[r2SCAN+rVV10] defect chalcopyrite HgAl2Se4 (I-4): density = 5.30 g cm⁻³, E_compound − E_competing phases = -30 meV per atom, cohesive energy = 3.53 eV per atom; vs experimental value: HgAl2Se4 (spinel, Fd-3m): density = 6.06 g/cm³ (metastable high-pressure phase, X-ray density)
[r2SCAN+rVV10] TbMgSb (I4/mmm): density = 6.82 g cm⁻³, E_compound − E_competing phases = 52 meV per atom, electronic density of states at the Fermi level N(E_F) = 0.33 per eV per atom
[r²SCAN] tetragonal double perovskite Sr2GaSbO6: density = 6.30 g cm⁻³, E_compound − E_competing phases = -13 meV per atom, cohesive energy = 5.07 eV per atom; vs experimental value: density = 6.22 g/cm³ (tetragonal)
[r2SCAN+D4] AgBi5Nb4O18 (Cm): density = 8.00 g cm⁻³, E_compound − E_competing phases = 6 meV per atom